{"formula": "Ta", "sg": "Im3̄m", "xc": "PBEsol, Reuss's bound at 300 K, on the crystal relaxed again in that", "incompressibility [GPa]": 203, "lab value": "bulk modulus = 200 GPa (bcc)"}
{"formula": "NaCl-type LiI", "xc": "PBE", "heat of formation [eV/atom]": -1.2, "lab value": "formation enthalpy = -64.8 kcal/mol, or -1.41 eV/atom (single crystal, 298 K)"}